DFT results

| Compound | Case | Functional | Remark | Final-state energy, EFS, with the bare neutral site and H2 in the gas phase as the energy zero [eV] |
|---|---|---|---|---|
| V_O defect in the interface region of a-HfO2 on a-SiO2, interface model 2 | 1.2 Å into the amorphous SiO2 from interface 1, total charge 0, reaction: Si-Si + H2 → Si-H + H-Si | RPBE | one path at one site in one model; an end point may not be fully relaxed; may include a change elsewhere in the stack; the products have a lower arrangement; not checked against measurements | 0.95 |
| regular Ge-O bond near the interface of HfO2 on Ge(001) | 0.0 Å into the Ge from interface 1, the upper (001) face of Ge against HfO2, total charge 0, reaction: Ge-O + H2 → Ge-H + H-O | hybrid DFT (HSE06) | one path at one site in one model; the bonds that change differ from those named; an end point may not be fully relaxed; the path dips below its end; not checked against measurements | 0.24 |
| O vacancy in the interfacial region of orthorhombic Hf0.5Zr0.5O2(100) on amorphous Al2O3 | 5.1 Å into the amorphous Al2O3 from interface 1, total charge 0, reaction: the O vacancy + H2 → 2 H on its cations | r2SCAN+rVV10 | one path at one site in one model; may include a change elsewhere in the stack; not checked against measurements | -1.25 |